Calculated properties

Compound & Space group & Functional & Bulk modulus K [GPa] \\
\hline
Al6AsPN4 & Cm & MACE-MPA-0 (machine-learned potential) & 143 \\
Mg3Cd3SeTe5 & P3m1 & PBE & 36 \\
InAlAsSb & Pmm2 & PBEsol & 55 \\
Mg7Zn & P-6m2 & PBE & 38 \\
HfZrN2 & Pmmn & PBE & 252 \\
La2MgZn intermetallic & P4/mmm & PET-MAD-S 1.6 (machine-learned potential) & 35 \\
Ga3AlAsP2Sb & Pmm2 & PET-OMat-S (machine-learned potential) & 62 \\
MgZnSSe & P3m1 & PBEsol & 60 \\